Crystal	Functional	Remark	Thermochemical threshold energy at 0 K [eV]
gas-phase dissociative electron attachment e⁻ + InCl2(NEt2) → InCl2 + NEt2⁻	ωB97M-V//ωB97X-D3(BJ)	not checked against measurements	1.72